With PBEsol at r2SCAN's lattice, we obtain for the (Sn_Si–H_i) defect complex in Si (charge +1, Cs symmetry) a H–Si bond length at the defect (64-site supercell, single k-point) of 1.555 angstrom.